Within phonons at Γ and the response to a field (r2SCAN), orthorhombic Li₂MgGeO₄ (Pmn2₁, No. 31) is found to have a static dielectric constant ε_s (AMSET input) of 5.9 and an effective polar optical phonon energy ħω_po of 85 meV.